Simulation summary

At the CCSD(T)//ωB97X-D3(BJ) level, the gas-phase bond fission of CF3Cl yielding CF2Cl + F (remark: not checked against measurements) shows a ΔE_diss(0 K) of 5.25 eV.
At the r²SCAN-D4//ωB97X-D3(BJ) level, SbCl3(OH2)(g) dissociating to SbCl3(g) and H2O(g) (remark: not checked against measurements) shows a ΔE_diss(0 K) of 0.32 eV.
At the PBE0-D3(BJ)//ωB97X-D3(BJ) level, the gas-phase bond fission of CuHF yielding CuH + F (remark: not checked against measurements) shows a ΔE_diss(0 K) of 3.32 eV.
According to B2GP-PLYP-D3(BJ)//ωB97X-D3(BJ), the gas-phase bond fission of GaF(NH2) yielding Ga(NH2) + F (remark: not checked against measurements) has a ΔE_diss(0 K) of 3.51 eV.
According to r²SCAN-D4//ωB97X-D3(BJ), the gas-phase bond fission of IrH(CO) yielding Ir(CO) + H (remark: not checked against measurements; includes a large, rough spin-orbit shift) has a ΔE_diss(0 K) of 2.80 eV.
At the r²SCAN-D4//ωB97X-D3(BJ) level, the gas-phase dissociation ZnMe(NC4H8) → ZnMe + NC4H8 (ligand: pyrrolidino) (remark: not checked against measurements) shows a ΔE_diss(0 K) of 2.69 eV.
At the CCSD(T)//ωB97X-D3(BJ) level, the gas-phase bond fission of BBrI yielding BBr + I (remark: not checked against measurements) shows a ΔE_diss(0 K) of 1.81 eV.
According to r²SCAN-D4//ωB97X-D3(BJ), the gas-phase dissociation SiHFCl2 → SiHCl2 + F (remark: not checked against measurements) has a ΔE_diss(0 K) of 6.47 eV.
At the r²SCAN-D4//ωB97X-D3(BJ) level, FeCl(CO)(g) dissociating to FeCl(g) and CO(g) (remark: not checked against measurements; a ground state's spin is unsure) shows a ΔE_diss(0 K) of 2.13 eV.
At the B2GP-PLYP-D3(BJ)//ωB97X-D3(BJ) level, the gas-phase dissociation PH2(iPr) → PH2 + iPr (remark: not checked against measurements) shows a ΔE_diss(0 K) of 2.74 eV.
At the PBE0-D3(BJ)//ωB97X-D3(BJ) level, MoCl(CO)3(g) dissociating to MoCl(CO)2(g) and CO(g) (remark: not checked against measurements; a ground state's spin is unsure) shows a ΔE_diss(0 K) of 2.00 eV.
According to ωB97M-V//ωB97X-D3(BJ), the gas-phase bond fission of AlH2(NCO) yielding AlH(NCO) + H (remark: not checked against measurements) has a ΔE_diss(0 K) of 3.66 eV.
At the CCSD(T)//ωB97X-D3(BJ) level, the gas-phase bond fission of ClO2 yielding ClO + O (remark: not checked against measurements) shows a ΔE_diss(0 K) of 2.42 eV.
At the CCSD(T)//ωB97X-D3(BJ) level, the gas-phase bond fission of As2H4 yielding AsH2AsH + H (parent molecule: diarsane) (remark: not checked against measurements) shows a ΔE_diss(0 K) of 3.05 eV.
According to B2GP-PLYP-D3(BJ)//ωB97X-D3(BJ), the gas-phase dissociation AsMe2(NCO) → AsMe(NCO) + CH3 (remark: not checked against measurements) has a ΔE_diss(0 K) of 2.65 eV.
According to PBE0-D3(BJ)//ωB97X-D3(BJ), WF(OH)(g) dissociating to WF(g) and OH(g) (remark: not checked against measurements; a ground state's spin is unsure) has a ΔE_diss(0 K) of 5.05 eV.
At the B2GP-PLYP-D3(BJ)//ωB97X-D3(BJ) level, the gas-phase bond fission of GeH2(OH)2 yielding GeH(OH)2 + H (remark: not checked against measurements) shows a ΔE_diss(0 K) of 3.45 eV.
At the ωB97M-V//ωB97X-D3(BJ) level, the gas-phase dissociation Y(OMe) → Y + OCH3 (remark: not checked against measurements; an atom's spin-orbit lowering may be too small) shows a ΔE_diss(0 K) of 5.06 eV.
At the B2GP-PLYP-D3(BJ)//ωB97X-D3(BJ) level, the gas-phase dissociation VMe4 → VMe3 + CH3 (remark: not checked against measurements) shows a ΔE_diss(0 K) of 2.34 eV.
According to PBE0-D3(BJ)//ωB97X-D3(BJ), the gas-phase bond fission of SnCl3(OH) yielding SnCl2(OH) + Cl (remark: not checked against measurements) has a ΔE_diss(0 K) of 3.53 eV.
At the B2GP-PLYP-D3(BJ)//ωB97X-D3(BJ) level, the gas-phase dissociation Ir(CO)(PMe3) → Ir(CO) + PMe3 (remark: not checked against measurements) shows a ΔE_diss(0 K) of 2.51 eV.
According to B2GP-PLYP-D3(BJ)//ωB97X-D3(BJ), the gas-phase dissociation GaMeBr2 → GaMeBr + Br (remark: not checked against measurements) has a ΔE_diss(0 K) of 3.78 eV.
At the PBE0-D3(BJ)//ωB97X-D3(BJ) level, the gas-phase bond fission of MoO2Cl yielding MoOCl + O (remark: not checked against measurements) shows a ΔE_diss(0 K) of 6.02 eV.
At the B2GP-PLYP-D3(BJ)//ωB97X-D3(BJ) level, the gas-phase dissociation Hf(NMe2)3(OH) → Hf(NMe2)3 + OH (remark: not checked against measurements) shows a ΔE_diss(0 K) of 5.82 eV.
At the B2GP-PLYP-D3(BJ)//ωB97X-D3(BJ) level, the gas-phase dissociation SnH2(OMe)2 → SnH2(OMe) + OCH3 (remark: not checked against measurements) shows a ΔE_diss(0 K) of 3.37 eV.
According to B2GP-PLYP-D3(BJ)//ωB97X-D3(BJ), the gas-phase dissociation c-C6H12 → C6H11 (SMILES [CH]1CCCCC1) + H (parent molecule: cyclohexane) (remark: not checked against measurements) has a ΔE_diss(0 K) of 4.09 eV.
According to CCSD(T)//ωB97X-D3(BJ), the gas-phase bond fission of ZrCl2 yielding ZrCl + Cl (remark: not checked against measurements; a ground state's spin is unsure) has a ΔE_diss(0 K) of 5.45 eV.
At the ωB97M-V//ωB97X-D3(BJ) level, the gas-phase dissociation SiCl(NMe2) → Si(NMe2) + Cl (remark: not checked against measurements) shows a ΔE_diss(0 K) of 4.61 eV.
According to ωB97M-V//ωB97X-D3(BJ), the gas-phase bond fission of CHF2CF2CHF2 yielding CHF2CFCHF2 + F (parent molecule: 1,1,2,2,3,3-hexafluoropropane) (remark: not checked against measurements) has a ΔE_diss(0 K) of 5.03 eV.
At the PBE0-D3(BJ)//ωB97X-D3(BJ) level, Rh(PF3)3(g) dissociating to Rh(PF3)2(g) and PF3(g) (remark: not checked against measurements) shows a ΔE_diss(0 K) of 1.41 eV.
At the PBE0-D3(BJ)//ωB97X-D3(BJ) level, the gas-phase dissociation SiCl2BrI → SiClBrI + Cl (remark: not checked against measurements) shows a ΔE_diss(0 K) of 4.36 eV.
At the r²SCAN-D4//ωB97X-D3(BJ) level, the gas-phase dissociation IrMeCl → IrCl + CH3 (remark: not checked against measurements; a ground state's spin is unsure) shows a ΔE_diss(0 K) of 2.63 eV.